Computed values

Formula, Symmetry, Case, Functional, Remark, Si-29 contact hyperfine constant [MHz], Anisotropic ²⁹Si hyperfine constant b (A∥ = a + 2b) [MHz]
4H-carborundum, -, "Sc–F defect pair (Sc_Si–F_i), 4H polytype, charge -1, spin 1/2, on the quasi-cubic site of Si, about C1 symmetry, nucleus: Si with 4 C at 1.87 to 1.89 Å, 4.38 Å from the atom with the most spin", DD-PBE0 on HSE06 geometries, this charge is never the stable one; the isotropic part lacks core polarization, -16.5, -3.72
diamond cubic Si, Fd-3m, "Zn on Si's site next to interstitial Co, charge 0, spin 1/2, about Cs symmetry, nucleus: Si with 3 Si at 2.33 to 2.35 Å, 1 Co at 2.59 Å and 1 Zn at 2.60 Å, 2.59 Å from the atom with the most spin", PBEsol on HSE06 geometries, the ground state is unsure; may be spin-contaminated; the isotropic part lacks core polarization, 4.13, 7.16